{"compound": "CdAlSbTe", "space_group": "R3m", "system": "Cr replacing Al (Cr_Al), in the growth that favours it most", "method": "r2SCAN+rVV10 with HSE06 band edges", "ΔEf(q = +1) with the Fermi energy at the VBM [eV]": 1.36, "ΔEf(q = 0) with the Fermi energy at the VBM [eV]": 1.49, "ΔEf(q = -1) with the Fermi energy at the VBM [eV]": 2.33, "ΔEf(q = -2) with the Fermi energy at the VBM [eV]": 3.89}
{"compound": "barium tellurite", "space_group": "P2_1/m", "system": "F replacing O (F_O), site 2e at 0.85 0.25 0.89", "method": "r2SCAN with HSE06 band edges", "trap level Et − Ev (+/-) [eV]": 2.89, "trap depth Ec − Et (+/-) [eV]": 1.00}
{"compound": "ZB indium monophosphide", "system": "S–P complex (S_P–P_In)", "method": "HSE06", "remark": "shallow levels aren't counted", "charge state with the lowest formation energy at every EF in the gap [e]": 1}
{"compound": "MgCd2ZnSe4", "space_group": "I-4", "system": "F replacing Se (F_Se), in the growth that favours it most", "method": "r2SCAN+rVV10 with HSE06 band edges", "ΔEf(q = +1) with the Fermi energy at the VBM [eV]": 0.52, "ΔEf(q = 0) with the Fermi energy at the VBM [eV]": 2.51, "ΔEf(q = -1) with the Fermi energy at the VBM [eV]": 4.02}
{"compound": "SrLa2S2F4", "space_group": "I4/mmm", "system": "self-trapped electron", "method": "r²SCAN", "remark": "no self-trapped carrier was found", "self-trapping energy [eV]": 0.00}
{"compound": "(10-12)-oriented LaSiO3F surface", "space_group": "P-62c", "system": "top layer F, then SiO2, from the bulk band edges", "method": "HSE06", "E_vac − E_CBM [eV]": 0.80}
{"compound": "YBi(PO4)2", "space_group": "I-4m2", "system": "interstitial Bi", "method": "r2SCAN with HSE06 band edges", "remark": "further charges may be stable", "trap level Et − Ev (3+/2+) [eV]": 2.91, "trap depth Ec − Et (3+/2+) [eV]": 3.34, "trap level Et − Ev (2+/+) [eV]": 3.19, "trap depth Ec − Et (2+/+) [eV]": 3.05, "trap level Et − Ev (+/0) [eV]": 3.97, "donor ionization energy (+/0) [eV]": 2.27}
{"compound": "Sc2WO6", "space_group": "P42/mnm", "system": "interstitial H", "method": "r2SCAN with HSE06 band edges", "remark": "further charges may be stable", "PL FWHM (300 K, hole capture, initial charge 0) [eV]": 0.67}
{"compound": "molybdenite (molybdenum(IV) sulfide)", "space_group": "P6_3/mmc", "system": "Se–C complex (Se_S–C_S)", "method": "HSE06", "remark": "shallow levels aren't counted", "maximum stable defect charge q [e]": 0}
{"compound": "AgIn2AsS2", "space_group": "I-4m2", "system": "Mn on In's site", "method": "r2SCAN+rVV10 with HSE06 band edges", "number of unpaired electrons in the 0 charge state": 4, "number of unpaired electrons in the -1 charge state": 5}
{"compound": "Sn0.125Cd0.875S", "space_group": "P6_3mc", "system": "substitutionally disordered alloy", "method": "HSE06", "remark": "The cell didn't keep the structure that is given, since its atoms moved up to 1.8 Å from their sites, so its values are those of a distorted form", "theoretical Eg [eV]": 1.49}
{"compound": "GaPSeS3", "space_group": "P1", "system": "Se-site vacancy (V_Se)", "method": "r2SCAN with HSE06 band edges", "PL FWHM (300 K, hole capture, initial charge -1) [eV]": 0.48}
{"compound": "(20-1)-oriented Fe3Si4 surface", "space_group": "C2/m", "system": "top layer Si, then Si and Fe", "method": "r²SCAN", "perpendicular relaxation of the outermost silicon atoms away from the slab's central plane [angstrom]": -0.47}
{"compound": "La2BiO2", "space_group": "I4/mmm", "system": "neutral Bi vacancy, Bi-rich", "method": "r²SCAN", "unrelaxed E_form [eV]": 1.50}
{"compound": "HfZrO4", "space_group": "Pc", "system": "Al on Zr's site next to F on O's site, an ordered alloy", "method": "r²SCAN", "ΔE relative to the closest pair (lowest found, q = 0, d = 3.53 Å) [eV]": 0.30, "ΔE relative to the closest pair (lowest found, q = 0, d = 3.69 Å) [eV]": 0.41, "ΔE relative to the closest pair (lowest found, q = 0, d = 4.5 Å) [eV]": 0.38, "ΔE relative to the closest pair (lowest found, q = 0, d = 4.75 Å) [eV]": 0.42, "ΔE relative to the closest pair (lowest found, q = 0, d = 4.79 Å) [eV]": 0.45, "ΔE relative to the closest pair (lowest found, q = 0, d = 4.82 Å) [eV]": 0.48}
{"compound": "MgCdO2", "space_group": "Cm", "system": "Cd-site vacancy (V_Cd), site 2a at 0.51 0 0.51, in the growth that favours it most", "method": "r2SCAN with HSE06 band edges", "ΔEf(q = +2) with the Fermi energy at the VBM [eV]": 3.43, "ΔEf(q = -1) with the Fermi energy at the VBM [eV]": 5.16, "ΔEf(q = -2) with the Fermi energy at the VBM [eV]": 7.17}
{"compound": "diamond-cubic Ge", "space_group": "Fd-3m", "system": "C on Ge's site next to interstitial Li", "method": "r²SCAN", "remark": "the host may rearrange around C_Ge–Li_i(-1); at or just beyond a band edge in HSE06", "trap level Et − Ev (+/-) [eV]": 0.67}
{"compound": "Rb4CaBr6", "space_group": "R-3c", "system": "(10-11) surface, ending in Br over 2 Rb, from the bulk band edges", "method": "HSE06", "VBM depth below vacuum [eV]": 6.45}
{"compound": "(001)-oriented K4MgW3O12 surface", "space_group": "P-1", "system": "top layer half a plane of K, then O, from the bulk band edges", "method": "r²SCAN", "VBM depth below vacuum [eV]": 5.96}
{"compound": "Sm(SeO3)Cl", "space_group": "Pnma", "system": "H at an interstitial site (H_i)", "method": "r2SCAN with HSE06 band edges", "PL FWHM (300 K, hole capture, initial charge 0) [eV]": 0.81}
{"compound": "(001)-oriented Ba3NF3 surface", "space_group": "P2_1/m", "system": "top layer F, then Ba, from the bulk band edges", "method": "r²SCAN", "VBM depth below vacuum [eV]": 1.86}
{"compound": "SmHIBr", "space_group": "R3m", "method": "r2SCAN+rVV10", "remark": "4f levels left out", "layer exfoliation energy [meV/Å^2]": 14.1, "exfoliation energy per atom [meV atom⁻¹]": 48, "vacuum level difference between the two sides of the monolayer [eV]": 0.18, "layer height h from lowest to highest nucleus [angstrom]": 4.07}
{"compound": "Ag2Zr(SeO3)2F2", "space_group": "Cmce", "system": "F-site vacancy (V_F), site 8f at 0 0.15 0.39", "method": "DD-RSH-CAM", "trap level Et − Ev (+/-) [eV]": 4.16, "trap depth Ec − Et (+/-) [eV]": 1.38}
{"compound": "Al4C2.25Si0.75", "space_group": "R-3m", "system": "random alloy", "method": "r²SCAN", "remark": "The cell didn't keep the structure that is given, since its atoms moved up to 1.3 Å from their sites, so its values are those of a distorted form", "E_f [eV/atom]": 0.03}